First-principles data

MgNbNi4 [F-43m, no. 216] / r²SCAN / intraband plasma frequency 3.22 eV / square root of the mean-square Fermi velocity 2.49 ×10⁵ m/s / ρ_0λ product 12.4 ×10⁻¹⁶ Ω m² / degree of spin polarization of the current 26 %
Ca5RhPd2 [Pbam, no. 55] / r²SCAN / intraband plasma frequency 2.75 eV / square root of the mean-square Fermi velocity 3.92 ×10⁵ m/s / ρ_0λ product 26.8 ×10⁻¹⁶ Ω m² / lowest plasma frequency ω_p 2.55 eV / Drude plasma energy (maximum over directions) 2.92 eV / ρ_0λ along the best axis 24.3 ×10⁻¹⁶ Ω m²